Calculated properties

CsI$_2$ in C2/m, +1% biaxial strain in the (100) plane by LDA => volume per atom 48.1 Å³ per atom
BaPdSi$_3$ in I4mm by r2SCAN => phonon-limited in-plane resistivity ρ$_{ab}$ at 300 K 21.13 micro-ohm cm, c-axis electron-phonon resistivity at 300 K 49.54 micro-ohm cm, electron-phonon coupling parameter 0.598, electron mean free path at 300 K 6.340 nm
AlB$_2$N$_3$ in Cm, -3% uniaxial strain along [100] by vdW-DF-cx => volume per atom 8.5 Å³ per atom
AgInSnS$_4$ in I-4 by PBEsol => volume per atom 24.3 Å³ per atom